Calculated properties

monoclinic HfO2, Si atom occupying a Hf lattice site paired with a vacant O site, 3-fold Hf-coordinated O site, mean distance 2.08 Å, total magnetic moment 0 μB for q = -2 and 1 μB for q = -3, metastable configuration for q = -3 / DFT-HSE06 (remark: it has rearranged away from the named sites; one charge is never the lowest (negative U)) / offset ΔQ of the potential energy curve minima for charge states -2 and -3: 4.67 amu^½ Å / ΔR_max between charge states -2 and -3: 0.36 Å
alpha-quartz SiO2 (P3221), S on O's site next to Sn on Si's site, charge +3, spin 1/2, about C1 symmetry, nucleus: O with 1 S at 1.55 Å and 1 Si at 1.74 Å, 1.55 Å from the atom with the most spin / r2SCAN on HSE06 geometries (remark: in a test radical the isotropic part was over 25% off the all-electron value) / ¹⁷O A_iso: -27.2 MHz / uniaxial hyperfine constant b of the oxygen-17 nucleus (A∥ = a + 2b): -26.9 MHz